Mo(110) surface with a 1/2 ML (2×1) oxygen overlayer in threefold sites, C atom (in C4H10O3P; bonded to 2 H and 2 C; one of 2 alike) of reacted BuPO3H2 (split into C4H10O3P (on Mo) and H (on O)), 0.55 nm⁻² coverage; RPBE ΔSCF on r2SCAN+rVV10 geometries (remark: its lab check passed, but had no case like this; other products may be lower); C 1s core-level binding energy relative to E_F (calibrated against one experimental peak): 285.25 eV
hydroxylated α-quartz SiO₂(0001) (9.7 geminal OH/nm²), C atom (in a molecule with no bond to the surface; bonded to 3 H and C) of intact adsorbed acetic acid, 0.70 nm⁻² coverage; PBEsol ΔSCF on r2SCAN+rVV10 geometries (remark: its lab check passed, but had no case like this); C 1s core ionization energy (relative to the vacuum level of the surface with no adsorbate, calibrated using one experimental peak): 291.61 eV
Ru(0001) slab with H adatoms in threefold fcc sites at full monolayer coverage, C atom (bonded to 3 H and C; one of 6 alike) of intact adsorbed SiH2(NHtBu)2, 0.63 nm⁻² coverage; RPBE ΔSCF on r2SCAN+rVV10 geometries (remark: its lab check passed, but had no case like this; at best metastable, as a reacted form is lower; the hole is probably overscreened in this small cell; a charge-transfer final state, so the main line may lie higher); C 1s core-level binding energy relative to E_F (calibrated against one experimental peak): 285.05 eV
bare β-Si₃N₄ (0001) surface, C atom (in C5MoO5; bonded to O and Mo, and to N of the surface; C-O 1.35 Å, C-Mo 2.46 Å, C-surface N 1.33 Å) of reacted Mo(CO)6 (split into C5MoO5 (on N and Si) and CO (on N and Si)), 0.67 nm⁻² coverage; r2SCAN ΔSCF on r2SCAN+rVV10 geometries (remark: its lab check passed, but had no case like this; the surface is metastable, as it has a lower form; other products may be lower; less sure, as electrons probably drifted into a level that the hole pulls down); C 1s core ionization energy (relative to the vacuum level of the surface with no adsorbate, calibrated using one experimental peak): 292.38 eV
monoclinic HfO₂(-111) hydroxylated to 2.3 bridged and 2.3 terminal OH groups/nm², C atom (in C5O5W; bonded to O and W; C-O 1.14 Å, C-W 2.07 Å; one of 4 alike) of the adsorbed product of the step W(CO)6 → W(CO)5* + CO, 0.76 nm⁻² coverage; PBEsol ΔSCF on r2SCAN+rVV10 geometries (remark: its lab check passed, but had no case like this; the product may have lower forms); C 1s core ionization energy (relative to the vacuum level of the surface with no adsorbate, calibrated using one experimental peak): 292.04 eV
F-terminated Si(111) (one F per top-layer Si atom), C atom (bonded to H and 2 C; one of 3 alike) of intact adsorbed pyridine, 0.87 nm⁻² coverage; PBEsol ΔSCF on r2SCAN+rVV10 geometries (remark: an idealized termination; less sure, as electrons probably drifted into a level that the hole pulls down); C 1s core ionization energy (relative to the vacuum level of the surface with no adsorbate, calibrated using one experimental peak): 291.88 eV
amorphous Al₂O₃ with 7.2 F atoms/nm², C atom (bonded to 2 O) of intact adsorbed CO2, 0.90 nm⁻² coverage; r2SCAN ΔSCF on r2SCAN+rVV10 geometries (remark: its lab check passed, but had no case like this; one small patch, and a learned potential made the glass; the surface is metastable, as it has a lower form; less sure, as electrons probably drifted into a level that the hole pulls down); C 1s core ionization energy (relative to the vacuum level of the surface with no adsorbate, calibrated using one experimental peak): 298.46 eV
hydroxylated monoclinic ZrO₂ (-111) facet with 4.5 μ-OH groups per nm², C atom (bonded to H and 2 N) of intact adsorbed imidazole, 0.75 nm⁻² coverage; HSE06 ΔSCF on r2SCAN+rVV10 geometries (remark: its lab check passed, but had no case like this); C 1s core ionization energy (relative to the vacuum level of the surface with no adsorbate, calibrated using one experimental peak): 291.67 eV